DFT results

compound  space group  functional  remark  result
pentacopper silicide (Cu₅Si)  P6̄2m, hexagonal  r2SCAN  metallic, and in good metals electrons carry most of the heat  κe (Wiedemann–Franz, 300 K) 110 W m⁻¹ K⁻¹; K/G 3.51; compressional wave velocity 5.26 km/s; transverse sound velocity 2.39 km/s; average sound velocity 2.70 km/s; Debye temp. 355 K; κ_min 1.1 W m⁻¹ K⁻¹
AlNiRuTi  F4̄3m, cubic  r2SCAN  metallic, and in good metals electrons carry most of the heat  κe (Wiedemann–Franz, 300 K) 36 W m⁻¹ K⁻¹; K/G 2.21; compressional wave velocity 6.56 km/s; transverse sound velocity 3.48 km/s; average sound velocity 3.89 km/s; Debye temp. 490 K; κ_min 1.3 W m⁻¹ K⁻¹
Mo₂Si₆Ta  C222, orthorhombic  r2SCAN  metallic, and in good metals electrons carry most of the heat  κe (Wiedemann–Franz, 300 K) 15 W m⁻¹ K⁻¹; K/G 1.28; compressional wave velocity 7.69 km/s; transverse sound velocity 4.76 km/s; average sound velocity 5.25 km/s; Debye temp. 653 K; κ_min 1.7 W m⁻¹ K⁻¹
Al₄PdPt₃Sr₂  P4̄m2, tetragonal  r2SCAN  metallic, and in good metals electrons carry most of the heat  κe (Wiedemann–Franz, 300 K) 31 W m⁻¹ K⁻¹; K/G 3.93; compressional wave velocity 4.08 km/s; transverse sound velocity 1.78 km/s; average sound velocity 2.01 km/s; Debye temp. 221 K; κ_min 0.58 W m⁻¹ K⁻¹
CuIn₃Mg₃Rh₂  P6̄2m, hexagonal  r2SCAN  metallic, and in good metals electrons carry most of the heat  κe (Wiedemann–Franz, 300 K) 39 W m⁻¹ K⁻¹; K/G 2.42; compressional wave velocity 4.46 km/s; transverse sound velocity 2.31 km/s; average sound velocity 2.58 km/s; Debye temp. 294 K; κ_min 0.74 W m⁻¹ K⁻¹
GaNZr₂  P6₃/mmc, hexagonal  r2SCAN  metallic, and in good metals electrons carry most of the heat  κe (Wiedemann–Franz, 300 K) 25 W m⁻¹ K⁻¹; K/G 1.58; compressional wave velocity 6.47 km/s; transverse sound velocity 3.79 km/s; average sound velocity 4.20 km/s; Debye temp. 496 K; κ_min 1.2 W m⁻¹ K⁻¹
ZrCuSn  P63mc  r2SCAN  metallic, and in good metals electrons carry most of the heat  κe (Wiedemann–Franz, 300 K) 16 W m⁻¹ K⁻¹; K/G 1.67; compressional wave velocity 4.99 km/s; transverse sound velocity 2.88 km/s; average sound velocity 3.20 km/s; Debye temp. 358 K; κ_min 0.85 W m⁻¹ K⁻¹
AgAl₂LaZn  I4̄m2, tetragonal  r2SCAN  metallic, and in good metals electrons carry most of the heat  κe (Wiedemann–Franz, 300 K) 48 W m⁻¹ K⁻¹; K/G 1.88; compressional wave velocity 4.80 km/s; transverse sound velocity 2.67 km/s; average sound velocity 2.98 km/s; Debye temp. 322 K; κ_min 0.75 W m⁻¹ K⁻¹
YPdCuSi2  I-4m2  r2SCAN  metallic, and in good metals electrons carry most of the heat  κe (Wiedemann–Franz, 300 K) 66 W m⁻¹ K⁻¹; K/G 1.98; compressional wave velocity 5.92 km/s; transverse sound velocity 3.25 km/s; average sound velocity 3.63 km/s; Debye temp. 426 K; κ_min 1.1 W m⁻¹ K⁻¹
MgNb₃S₆  P6₃22, hexagonal  r2SCAN  metallic, and in good metals electrons carry most of the heat  κe (Wiedemann–Franz, 300 K) 9.2 W m⁻¹ K⁻¹; K/G 1.51; compressional wave velocity 5.71 km/s; transverse sound velocity 3.39 km/s; average sound velocity 3.75 km/s; Debye temp. 419 K; κ_min 0.98 W m⁻¹ K⁻¹
GaPd₅Y  P4/mmm, tetragonal  r2SCAN  metallic, and in good metals electrons carry most of the heat  κe (Wiedemann–Franz, 300 K) 80 W m⁻¹ K⁻¹; K/G 2.88; compressional wave velocity 4.59 km/s; transverse sound velocity 2.23 km/s; average sound velocity 2.51 km/s; Debye temp. 292 K; κ_min 0.77 W m⁻¹ K⁻¹
Ir₃Mg₂Sb  P3̄m1, trigonal  r2SCAN  metallic, and in good metals electrons carry most of the heat  Wiedemann–Franz estimate of the electron thermal conductivity in PBEsol at 300 K 32 W m⁻¹ K⁻¹; K/G 2.62; compressional wave velocity 4.55 km/s; transverse sound velocity 2.29 km/s; average sound velocity 2.57 km/s; Debye temp. 307 K; κ_min 0.82 W m⁻¹ K⁻¹
NiPtRuTa  Pmmm, orthorhombic  r2SCAN  metallic, and in good metals electrons carry most of the heat  κe (Wiedemann–Franz, 300 K) 34 W m⁻¹ K⁻¹; K/G 1.93; compressional wave velocity 5.41 km/s; transverse sound velocity 2.99 km/s; average sound velocity 3.34 km/s; Debye temp. 411 K; κ_min 1.1 W m⁻¹ K⁻¹
NSSc₂  R3̄m, rhombohedral  r2SCAN  metallic, and in good metals electrons carry most of the heat  κe (Wiedemann–Franz, 300 K) 28 W m⁻¹ K⁻¹; K/G 1.39; compressional wave velocity 8.54 km/s; transverse sound velocity 5.17 km/s; average sound velocity 5.72 km/s; Debye temp. 701 K; κ_min 1.8 W m⁻¹ K⁻¹
B₂CaIr₂  Fddd, orthorhombic  r2SCAN  metallic, and in good metals electrons carry most of the heat  κe (Wiedemann–Franz, 300 K) 23 W m⁻¹ K⁻¹; K/G 2.91; compressional wave velocity 5.20 km/s; transverse sound velocity 2.53 km/s; average sound velocity 2.84 km/s; Debye temp. 346 K; κ_min 0.95 W m⁻¹ K⁻¹
EuAg4In8  I4/mmm  r2SCAN  metallic, and in good metals electrons carry most of the heat  Wiedemann–Franz estimate of the electron thermal conductivity in PBEsol at 300 K 28 W m⁻¹ K⁻¹; K/G 3.22; compressional wave velocity 3.18 km/s; transverse sound velocity 1.49 km/s; average sound velocity 1.68 km/s; Debye temp. 176 K; κ_min 0.43 W m⁻¹ K⁻¹
In₁₁Sr₃  Immm, orthorhombic  r2SCAN  metallic, and in good metals electrons carry most of the heat  κe (Wiedemann–Franz, 300 K) 20 W m⁻¹ K⁻¹; K/G 3.20; compressional wave velocity 2.99 km/s; transverse sound velocity 1.40 km/s; average sound velocity 1.58 km/s; Debye temp. 154 K; κ_min 0.35 W m⁻¹ K⁻¹
HfMo₃Nb₂  P4/mmm, tetragonal  r2SCAN  metallic, and in good metals electrons carry most of the heat  κe (Wiedemann–Franz, 300 K) 54 W m⁻¹ K⁻¹; K/G 3.93; compressional wave velocity 5.02 km/s; transverse sound velocity 2.19 km/s; average sound velocity 2.47 km/s; Debye temp. 286 K; κ_min 0.79 W m⁻¹ K⁻¹
Ga₃PdSr₂  Pmm2, orthorhombic  r2SCAN  metallic, and in good metals electrons carry most of the heat  κe (Wiedemann–Franz, 300 K) 21 W m⁻¹ K⁻¹; K/G 2.25; compressional wave velocity 3.82 km/s; transverse sound velocity 2.02 km/s; average sound velocity 2.26 km/s; Debye temp. 229 K; κ_min 0.51 W m⁻¹ K⁻¹
1T-TiTe2  P-3m1  r2SCAN+rVV10  metallic, and in good metals electrons carry most of the heat  κe at 300 K (Wiedemann–Franz, r2SCAN) 8.3 W m⁻¹ K⁻¹; K/G 1.52; compressional wave velocity 3.07 km/s; transverse sound velocity 1.82 km/s; average sound velocity 2.02 km/s; Debye temp. 199 K; κ_min 0.41 W m⁻¹ K⁻¹
AlC₂Hf₄Se  P6̄m2, hexagonal  r2SCAN  metallic, and in good metals electrons carry most of the heat  κe (Wiedemann–Franz, 300 K) 42 W m⁻¹ K⁻¹; K/G 1.29; compressional wave velocity 5.39 km/s; transverse sound velocity 3.33 km/s; average sound velocity 3.67 km/s; Debye temp. 432 K; κ_min 1.0 W m⁻¹ K⁻¹
AlSb₂Zr  Amm2, orthorhombic  r2SCAN  metallic, and in good metals electrons carry most of the heat  κe (Wiedemann–Franz, 300 K) 35 W m⁻¹ K⁻¹; K/G 1.63; compressional wave velocity 4.77 km/s; transverse sound velocity 2.77 km/s; average sound velocity 3.08 km/s; Debye temp. 322 K; κ_min 0.71 W m⁻¹ K⁻¹
Fe₃SiZr₂  P6₃/mmc, hexagonal  r2SCAN  metallic, and in good metals electrons carry most of the heat  Wiedemann–Franz estimate of the electron thermal conductivity in PBEsol at 300 K 21 W m⁻¹ K⁻¹; K/G 1.46; compressional wave velocity 6.24 km/s; transverse sound velocity 3.74 km/s; average sound velocity 4.13 km/s; Debye temp. 503 K; κ_min 1.3 W m⁻¹ K⁻¹
lutetium tetraboride (LuB₄)  P4/mbm, tetragonal  r2SCAN  metallic, and in good metals electrons carry most of the heat  κe (Wiedemann–Franz, 300 K) 36 W m⁻¹ K⁻¹; K/G 1.41; compressional wave velocity 7.00 km/s; transverse sound velocity 4.23 km/s; average sound velocity 4.67 km/s; Debye temp. 651 K; κ_min 1.9 W m⁻¹ K⁻¹